Calculated properties

Task: estimate the PET-OMat-S (machine-learned potential) result for Ni3Pb in Pm-3m.
Answer: formation energy 0.15 eV/atom

Task: estimate the DFT-LDA result for ScCa2BiO6 in R3.
Answer: formation energy -2.67 eV/atom